Computed values

Formula & Symmetry & Case & Functional & Remark & Result \\
\hline
rhombohedral Sb2Te3 & R-3m & interstitial Na & r2SCAN+rVV10 & - & Bader charge of the Na atom in charge state +1 0.82 e \\
zinc-blende GaSb & F-43m & interstitial Na & r2SCAN+rVV10 & - & Bader charge of the Na atom in charge state +1 0.80 e \\
ordered Ge$_{0.25}$Si$_{0.75}$ & P$\bar{4}$m2 & Na$_\text{Ge}$ center, ordered phase of the alloy & r2SCAN meta-GGA & this charge state isn't settled; may be far off, from a poor partition & Bader charge of the Na atom in charge state -1 0.79 e; Bader charge of the Na atom in charge state -2 0.79 e \\
ferroelectric lithium tantalate & - & Na$_\text{Li}$ center & r2SCAN meta-GGA & this charge state isn't settled & Bader charge of the Na atom in charge state +4 0.87 e; Bader charge of the Na atom in charge state +3 0.88 e; Bader charge of the Na atom in charge state 0 0.86 e \\
diamond cubic silicon & Fd$\bar{3}$m & Na$_\text{Si}$ center & r2SCAN meta-GGA & may be far off, from a poor partition & Bader charge of the Na atom in charge state 0 0.79 e \\
c-boron nitride & - & Na$_\text{B}$ center & r2SCAN meta-GGA & - & Bader charge of the Na atom in charge state -2 0.79 e \\
ordered Sc$_{0.125}$Al$_{0.875}$N & Cm & Na$_\text{i}$ center, ordered phase of the alloy & r2SCAN meta-GGA & - & Bader charge of the Na atom in charge state +1 0.78 e \\
ZnTe & F-43m & interstitial Na & r2SCAN+rVV10 & - & Bader charge of the Na atom in charge state +1 0.81 e \\
cubic boron arsenide & F$\bar{4}$3m & Na$_\text{B}$ center & r2SCAN meta-GGA & - & Bader charge of the Na atom in charge state +1 0.78 e; Bader charge of the Na atom in charge state -2 0.76 e \\
alpha-gallium oxide & R$\bar{3}$c & Na$_\text{i}$ center & r2SCAN meta-GGA & - & Bader charge of the Na atom in charge state +1 0.82 e \\
monoclinic arsenic triselenide & P2$_{1}$/c & Na$_\text{As}$ center, Wyckoff position 4e, coordinated by 3 Se at 2.42 Å on average & r2SCAN+rVV10 & - & Bader charge of the Na atom in charge state +2 0.86 e; Bader charge of the Na atom in charge state +1 0.86 e; Bader charge of the Na atom in charge state 0 0.86 e; Bader charge of the Na atom in charge state -2 0.85 e \\
ordered inverse spinel zinc orthostannate & P4$_{1}$22 & Na$_\text{i}$ center & r2SCAN meta-GGA & - & Bader charge of the Na atom in charge state +1 0.85 e \\